Computed values

La2CuAlO6 [No. 53]; DFT (r2SCAN); formation energy: -2.9 eV per atom